CaAgGe₂O₆ [C2/c, no. 15] was studied in DFT-r2SCAN, where its nearest neighbours (Ge–O) equals 1.73 Å, its nearest neighbours (Ag–O) equals 2.09 Å and its nearest neighbours (Ca–O) equals 2.29 Å.

Cr₆NiRh₅ [Immm, no. 71] was studied in DFT-r2SCAN, where its nearest neighbours (Cr–Rh) equals 2.59 Å and its nearest neighbours (Cr–Ni) equals 2.62 Å.

Within DFT-r2SCAN, MoIr5 [P-62m] is found to have a nearest neighbours (Ir–Ir) of 2.70 Å and a nearest neighbours (Mo–Ir) of 2.72 Å.

Na₂Bi(AsO₄)(CO₃) [P2₁/m, no. 11] was studied in DFT-r2SCAN, where its nearest neighbours (C–O) equals 1.24 Å, its nearest neighbours (As–O) equals 1.67 Å, its nearest neighbours (Bi–O) equals 2.26 Å and its nearest neighbours (Na–O) equals 2.32 Å.